Computed values

According to PET-OMat-S (machine-learned potential), Ta2Ru2VN5 (P-6m2) has a formation energy of -0.38 eV per atom.
According to HSE06, AlLuMgO₄ (Imma) has a formation energy of -3.09 eV per atom.
At the r²SCAN+D3(BJ) level, AgGaSnSe4 (I-4) shows a formation energy of -0.48 eV per atom.
At the PBEsol level, Hg₄PbSeTe₄ (R3m) shows a formation energy of -0.13 eV per atom.